{"compound": "GeSc2Te4", "space_group": "I-4m2", "method": "DFT-PBE", "formation energy per atom [eV per atom]": -0.81}
{"compound": "SrPbDySbO6", "space_group": "F-43m", "method": "r²SCAN+D3(BJ)", "total magnetic moment per atom [μB/atom]": 0.50}